{"formula": "reaction RhClBr(g) + e⁻ → RhBr(g) + Cl⁻(g)", "xc": "PBE0-D3(BJ)//ωB97X-D3(BJ)", "remark": "not checked against measurements", "0 K thermochemical threshold energy [eV]": -0.37}
{"formula": "gas-phase dissociative electron attachment e⁻ + InMe(NH3) → In(NH3)⁻ (as loosely held pieces) + CH3", "xc": "r²SCAN-D4//ωB97X-D3(BJ)", "remark": "not checked against measurements", "0 K thermochemical threshold energy [eV]": 1.76}
{"formula": "fragmentation of a free Si(NH3) molecule into NH3⁺ + Si⁻ by inelastic electron scattering", "xc": "PBE0-D3(BJ)//ωB97X-D3(BJ)", "remark": "not checked against measurements", "0 K thermochemical threshold energy [eV]": 9.65}
{"formula": "dissociative electron attachment to gas-phase B(AsH3) giving B⁻ + AsH3", "xc": "B2GP-PLYP-D3(BJ)//ωB97X-D3(BJ)", "remark": "not checked against measurements", "0 K thermochemical threshold energy [eV]": -0.01}
{"formula": "the gas-phase dissociative electron attachment e⁻ + Be(OH)2 → Be(OH) + OH⁻", "xc": "r²SCAN-D4//ωB97X-D3(BJ)", "remark": "not checked against measurements", "0 K thermochemical threshold energy [eV]": 4.03}
{"formula": "the gas-phase ion-pair formation e⁻ + 4-FC6H4NH2 → C6H5FN⁺ (SMILES [NH]c1ccc(F)cc1) + H⁻ + e⁻", "case": "parent molecule: 4-fluoroaniline", "xc": "r²SCAN-D4//ωB97X-D3(BJ)", "remark": "not checked against measurements", "0 K thermochemical threshold energy [eV]": 10.97}
{"formula": "gas-phase ion-pair dissociation e⁻ + POCl → PCl⁺ + O⁻ + e⁻", "xc": "r²SCAN-D4//ωB97X-D3(BJ)", "remark": "not checked against measurements", "0 K thermochemical threshold energy [eV]": 14.25}
{"formula": "gas-phase ion-pair formation e⁻ + SiMe2(NH2) → SiMe(NH2)⁺ + CH3⁻ + e⁻", "xc": "B2GP-PLYP-D3(BJ)//ωB97X-D3(BJ)", "remark": "not checked against measurements", "0 K thermochemical threshold energy [eV]": 9.92}
{"formula": "gas-phase dissociative ionization e⁻ + SnH2(NMe3) → SnH(NMe3) + H⁺ + 2 e⁻", "xc": "B2GP-PLYP-D3(BJ)//ωB97X-D3(BJ)", "remark": "not checked against measurements", "0 K thermochemical threshold energy [eV]": 16.26}
{"formula": "the gas-phase dissociative electron attachment e⁻ + RuCp(allyl)(CO) → Ru(allyl)(CO) + Cp⁻", "xc": "B2GP-PLYP-D3(BJ)//ωB97X-D3(BJ)", "remark": "not checked against measurements", "0 K thermochemical threshold energy [eV]": 2.85}
{"formula": "gas-phase dissociative ionization e⁻ + AlMe3(NH3) → AlMe3 + NH3⁺ + 2 e⁻", "xc": "B2GP-PLYP-D3(BJ)//ωB97X-D3(BJ)", "remark": "not checked against measurements", "0 K thermochemical threshold energy [eV]": 11.03}
{"formula": "the gas-phase dissociative ionization e⁻ + In(NEtMe)2 → In(NEtMe)⁺ + NEtMe + 2 e⁻", "xc": "B2GP-PLYP-D3(BJ)//ωB97X-D3(BJ)", "remark": "not checked against measurements", "0 K thermochemical threshold energy [eV]": 7.43}
{"formula": "gas-phase dissociative ionization e⁻ + Mo(CO)4(CNMe) → Mo(CO)3(CNMe)⁺ + CO + 2 e⁻", "case": "CNMe: methyl isocyanide", "xc": "B2GP-PLYP-D3(BJ)//ωB97X-D3(BJ)", "remark": "not checked against measurements", "0 K thermochemical threshold energy [eV]": 9.09}
{"formula": "gas-phase dissociative electron attachment e⁻ + CrMe2 → CrMe⁻ + CH3", "xc": "ωB97M-V//ωB97X-D3(BJ)", "remark": "not checked against measurements", "0 K thermochemical threshold energy [eV]": 1.54}
{"formula": "gas-phase dissociative ionization e⁻ + Ru(allyl)Br(CO)2 → Ru(allyl)Br(CO)⁺ + CO + 2 e⁻", "xc": "PBE0-D3(BJ)//ωB97X-D3(BJ)", "remark": "not checked against measurements", "0 K thermochemical threshold energy [eV]": 9.43}
{"formula": "the gas-phase dissociative ionization e⁻ + AlH3(NCMe) → AlH3⁺ + MeCN + 2 e⁻", "case": "NCMe: acetonitrile", "xc": "PBE0-D3(BJ)//ωB97X-D3(BJ)", "remark": "not checked against measurements", "0 K thermochemical threshold energy [eV]": 11.15}
{"formula": "gas-phase electron-impact dissociative ionization TaOBr + e⁻ → O⁺ + TaBr + 2e⁻", "xc": "r²SCAN-D4//ωB97X-D3(BJ)", "remark": "not checked against measurements; a ground state's spin is unsure", "0 K thermochemical threshold energy [eV]": 22.12}
{"formula": "reaction CF3CH2CF3(g) + e⁻ → CF3CHCF3(g) + H⁻(g)", "case": "parent molecule: 1,1,1,3,3,3-hexafluoropropane", "xc": "B2GP-PLYP-D3(BJ)//ωB97X-D3(BJ)", "remark": "not checked against measurements", "0 K thermochemical threshold energy [eV]": 3.89}
{"formula": "gas-phase ion-pair formation e⁻ + HfCp(OMe)3 → HfCp(OMe)2⁺ + OCH3⁻ + e⁻", "xc": "ωB97M-V//ωB97X-D3(BJ)", "remark": "not checked against measurements", "0 K thermochemical threshold energy [eV]": 8.98}
{"formula": "the gas-phase dissociative electron attachment e⁻ + SnH2F2 → SnHF2⁻ + H", "xc": "B2GP-PLYP-D3(BJ)//ωB97X-D3(BJ)", "remark": "not checked against measurements", "0 K thermochemical threshold energy [eV]": 0.00}
{"formula": "gas-phase electron-impact dissociative ionization Ti(NH3) + e⁻ → Ti⁺ + NH3 + 2e⁻", "xc": "B2GP-PLYP-D3(BJ)//ωB97X-D3(BJ)", "remark": "not checked against measurements", "0 K thermochemical threshold energy [eV]": 7.42}
{"formula": "gas-phase electron-impact dissociative ionization e + WCl2 → WCl⁺ + Cl + 2e", "xc": "r²SCAN-D4//ωB97X-D3(BJ)", "remark": "not checked against measurements; a ground state's spin is unsure", "0 K thermochemical threshold energy [eV]": 12.54}
{"formula": "reaction CF3OCH3(g) + e⁻ → CF3OCH2(g) + H⁻(g)", "case": "parent molecule: methyl trifluoromethyl ether", "xc": "PBE0-D3(BJ)//ωB97X-D3(BJ)", "remark": "not checked against measurements", "0 K thermochemical threshold energy [eV]": 3.53}
{"formula": "dissociative attachment process e + TeBr(NH2) → Br + Te(NH2)⁻ in the gas phase", "xc": "r²SCAN-D4//ωB97X-D3(BJ)", "remark": "not checked against measurements", "0 K thermochemical threshold energy [eV]": 0.83}
{"formula": "gas-phase dissociative ionization e⁻ + GeH2(vinyl) → GeH(vinyl) + H⁺ + 2 e⁻", "xc": "B2GP-PLYP-D3(BJ)//ωB97X-D3(BJ)", "remark": "not checked against measurements", "0 K thermochemical threshold energy [eV]": 15.83}
{"formula": "gas-phase dissociative ionization e⁻ + SnCl3(acac) → SnCl2(acac) + Cl⁺ + 2 e⁻", "case": "acac: acetylacetonato", "xc": "ωB97M-V//ωB97X-D3(BJ)", "remark": "not checked against measurements", "0 K thermochemical threshold energy [eV]": 16.49}
{"formula": "gas-phase dissociative ionization e⁻ + BH(OMe)2 → BH(OMe) + OCH3⁺ (rearranged) + 2 e⁻", "xc": "PBE0-D3(BJ)//ωB97X-D3(BJ)", "remark": "not checked against measurements", "0 K thermochemical threshold energy [eV]": 12.94}
{"formula": "gas-phase dissociative ionization e⁻ + Mo(cod)(CO) → Mo(CO) + cod⁺ + 2 e⁻", "case": "cod: 1,5-cyclooctadiene", "xc": "r²SCAN-D4//ωB97X-D3(BJ)", "remark": "not checked against measurements; the double hybrid and the other functionals disagree", "0 K thermochemical threshold energy [eV]": 11.07}
{"formula": "the gas-phase dissociative electron attachment e⁻ + ScI2(OH) → ScI(OH) + I⁻", "xc": "B2GP-PLYP-D3(BJ)//ωB97X-D3(BJ)", "remark": "not checked against measurements", "0 K thermochemical threshold energy [eV]": 0.95}
{"formula": "the gas-phase dissociative ionization e⁻ + BrCl → Br⁺ + Cl + 2 e⁻", "xc": "CCSD(T)//ωB97X-D3(BJ)", "remark": "not checked against measurements", "0 K thermochemical threshold energy [eV]": 13.79}
{"formula": "gas-phase electron-impact dissociative ionization VOBr2 + e⁻ → Br⁺ + VOBr + 2e⁻", "xc": "CCSD(T)//ωB97X-D3(BJ)", "remark": "not checked against measurements; some of this molecule's thresholds have a large triples correction", "0 K thermochemical threshold energy [eV]": 15.24}
{"formula": "gas-phase dissociative ionization e⁻ + MoCl3(OMe) → MoCl3⁺ + OCH3 + 2 e⁻", "xc": "B2GP-PLYP-D3(BJ)//ωB97X-D3(BJ)", "remark": "not checked against measurements", "0 K thermochemical threshold energy [eV]": 12.30}